[CHGNet 0.3.0 (machine-learned potential)] LiGaSeS (space group I212121): lowest optical phonon at the zone centre (negative if imaginary) = 42.80 cm⁻¹
[GGA-PBEsol] FePtRhGe (space group F4̄3m, no. 216): theoretical band gap = 0.0 eV
[DFT-LDA] IrCu₃ (space group Pm3̄m, no. 221) (remark: doubtful): density of states within about 0.2 eV of the Fermi level = 0.696 states/eV per atom
[r²SCAN+D3(BJ)-ATM] In₃GaAl₂N₆ (space group P3m1, no. 156), (0001) biaxial strain, ε = +2.4%: energy relative to the unstrained cell = 14.45 meV/atom, mean in-plane stress, positive in tension = 7.149 GPa